Task: estimate the LDA result for LiYS2 [I41/amd] (+1.6% biaxial strain in the (001) plane, other dimensions held).
Answer: energy difference ΔE with respect to the unstrained lattice 5.939 meV atom⁻¹ and direction-averaged in-plane stress σ_ip (positive for tension) 3.075 GPa